When C₁₆H₁₂BClN₂ (P2₁) is calculated with r2SCAN+rVV10, the electric field gradient (EFG) V_zz at boron nuclei is 2.82 ×10²¹ V/m², the B quadrupolar asymmetry parameter η_Q is 0.30, the B quadrupolar coupling constant C_Q (absolute value) is 2.76 MHz, the B NQR frequency ν_NQR (highest line) is 1.40 MHz, the electric field gradient (EFG) V_zz at chlorine nuclei is 33.9 ×10²¹ V/m² and the Cl quadrupolar asymmetry parameter η_Q is 0.11.
When C8HCsN4O2 (P-1) is calculated with r2SCAN+rVV10, the H quadrupolar coupling constant C_Q (absolute value) is 0.185 MHz and the H NQR frequency ν_NQR (highest line) is 0.148 MHz.
When C₁₁H₁₂CoN₂O₄ (P1̄) is calculated with r2SCAN+rVV10, the B_0 is 18 GPa.
When V₄O₃F₉ (P1) is calculated with r2SCAN+U, the 24 component of the elastic stiffness tensor in Voigt notation is -11.0 GPa, the 25 component of the elastic stiffness tensor in Voigt notation is 1.2 GPa, the 26 component of the elastic stiffness tensor in Voigt notation is 2.9 GPa, the 34 component of the elastic stiffness tensor in Voigt notation is 3.4 GPa, the 35 component of the elastic stiffness tensor in Voigt notation is 2.9 GPa and the 36 component of the elastic stiffness tensor in Voigt notation is 1.1 GPa.